Computed values

formula  space group  case  functional  remark  result  measured
GaSnCsF6  P1  -2.4% uniaxial strain along [001]  SG4  -  energy relative to the unstrained cell 0.962 meV/atom; uniaxial stress, positive in tension -0.324 GPa  -
ZrY3O  Pm-3m  -  rSCAN  -  volume 22.6 Å³/atom  -
TiAs2O6F2  P-3m1  -  GGA-PBEsol  -  mean electronic relative permittivity 3.589; long-wavelength refractive index (mean over directions) 1.895; birefringence (extraordinary less ordinary index) -0.322  -
GaRh2Hf  I4/mmm  -  vdW-DF-C09  -  volume 15.2 Å³/atom  -
V3Re  Fm-3m  -  GGA-PBEsol  without LO-TO splitting  top optical phonon 309 cm-1  -
ScBaSiF  P4/nmm  -0.75% biaxial strain in the (100) plane  r²SCAN  -  volume 24.9 Å³/atom  -
GaNb4Si  I422  -  optB86b-vdW  -  density of states within about 0.2 eV of the Fermi level 0.682 states/eV per atom  -
VNi2Zn  P4/mmm  on the lattice of VRu2Zn  HSE03  -  theoretical band gap 0.00 eV  -
Nb2TiN3  Cm  -  GGA-PBEsol  -  lowest optical phonon at the zone centre (negative if imaginary) 224.9 cm⁻¹; electron-phonon coupling constant λ 0.271; electrons' mean free path at 300 K 5.603 nm  -
Ti6Cd2Cu  Fmmm  -  PET-MAD-S 1.6 (machine-learned potential)  -  lowest optical phonon at the zone centre (negative if imaginary) 76.58 cm⁻¹  -
Ti3ZrN4  Pmmm  -  r²SCAN  -  phonon-limited resistivity at 300 K 25.2 μΩ cm  -
BiY3O2S4  Cm  -  r2SCAN+D3(BJ)  -  mean electron mass 0.52 m_e  -
Sc2AsS  R-3m  -  TM  -  volume 18.9 Å³/atom  -
SnIn2ZnAs4  I-42m  on the lattice of ZnIn2SnP4  HISS+SOC  -  theoretical band gap 1.27 eV  -
AlInSbBi  Pmm2  -2.4% biaxial strain in the (010) plane  vdW-DF2  -  lowest optical phonon at the zone centre (negative if imaginary) 36.15 cm⁻¹  -
Hg3CdTe4  R3m  at 0.5 GPa  HISS  -  theoretical band gap 0.58 eV  -
LuTiSbO6  P312  -  r²SCAN  -  density 6.698 g/cm³; mean distance to the nearest neighbour 2.001 Å; lattice constant a 5.151 Å; lattice constant c 4.754 Å; mean distance from the Ti site to its 6 nearest neighbours 1.968 Å  -
GaAl2Co9  Immm  -  HSE  doubtful: the cell isn't fully relaxed  net moment 1.34 μB/atom  -
alpha-GaAgO2  R-3m  +4.5% shear strain between [11-20] and [0001]  LDA  -  energy relative to the unstrained cell 1.302 meV/atom; shear stress 0.778 GPa  -
CuSiAsSe  R3m  -  SevenNet-l3i5 (machine-learned potential)  -  volume 21.5 Å³/atom  -
AlLaF6  R-3  -  SevenNet-l3i5 (machine-learned potential)  -  shear modulus (Hill average) 13.21 GPa; Young's modulus (Hill average) 28.23 GPa; elastic constant C11 29.12 GPa; elastic constant C12 -10.67 GPa; elastic constant C13 9.02 GPa; elastic constant C33 40.12 GPa  -
Sn4CuPd2  R-3m  at 2 GPa  GGA-PBEsol  -  volume 20.0 Å³/atom  -
InCd2AgS4  I-42m  -  HSE  -  theoretical band gap 1.77 eV  -
AgSrO2  C2/m  -  r2SCANh  -  volume 15.3 Å³/atom  -
HfZrMn2Fe2P4  C222  -  HSE  -  energy of formation -0.39 eV/atom  -
GaAuZr2  P4/mmm  -  GGA-PBEsol  -  energy of formation -0.59 eV/atom  -
Al3Ru4W  Pmmm  -  WC  -  density of states within about 0.2 eV of the Fermi level 0.455 states/eV per atom  -
IrNaSe2  R-3m  -  HSE  -  mean electron mass 0.30 m_e  -
Zn3SeTeS  Cc  -  LDA  doubtful: it includes the strain energy of another functional's geometry  energy of mixing from Zn3SeTe2 and Zn3SeS2 in the Cc structure 19.83 meV/atom  -
Sn2Al3RhSc3  P-62m  -  PET-OMat-S (machine-learned potential)  -  energy of formation -0.71 eV/atom  -
Bi2Cs3Br9 perovskite  -  -  mTASK  -  theoretical band gap 3.85 eV  band gap 2.59 eV (undoped)
Al4InSb5  I-4  on the lattice of GaAl4Sb5  GGA-PBEsol  -  static permittivity 13.7  -